Compound; Space group; System; Functional; Remark; Isotropic ²⁹Si hyperfine coupling a [MHz]; Axial ²⁹Si hyperfine coupling b (A∥ = a + 2b) [MHz]
4H-SiC; -; vanadium replacing silicon neighboring fluorine replacing carbon, 4H polytype, charge 0, spin 1, on the hexagonal site of Si and the quasi-cubic site of C, about Cs symmetry, nucleus: Si with 4 C at 1.85 to 1.91 Å, 3.09 Å from the atom with the most spin, mean of 2 alike; DD-PBE0 on HSE06 geometries; the isotropic part lacks core polarization; -18.8; -0.98
diamond cubic Si; Fd-3m; Al on Si's site next to Se on Si's site, charge 0, spin 1/2, about C3v symmetry, nucleus: Si with 4 Si at 2.35 to 2.36 Å, 5.81 Å from the atom with the most spin, mean of 6 alike; r2SCAN on HSE06 geometries; "probably depends on the cell's size; the isotropic part lacks core polarization"; -18.6; -0.58
zincblende SiGe; F-43m; vacancy-tin pair (VSi–SnGe), an ordered alloy, charge -1, spin 1/2, about Cs symmetry, nucleus: Si with 4 Ge at 2.39 to 2.40 Å, 7.14 Å from the atom with the most spin, mean of 2 alike; PBEsol on HSE06 geometries; "sensitive to the k-mesh; the isotropic part lacks core polarization"; -3.23; -1.80
β-Si3N4; P63/m; technetium replacing silicon (TcSi), charge +1, spin 1, about Cs symmetry, nucleus: Si with 4 N at 1.72 to 1.75 Å, 3.09 Å from the atom with the most spin, mean of 2 alike; r2SCAN on HSE06 geometries; the isotropic part lacks core polarization; -9.40; -0.86
alpha-quartz SiO2; -; iridium interstitial defect (Ir_i), charge 0, spin 1/2, about C1 symmetry, nucleus: Si with 4 O at 1.61 to 1.63 Å, 2.67 Å from the atom with the most spin; DD-PBE0 on HSE06 geometries; the isotropic part lacks core polarization; -3.30; -0.63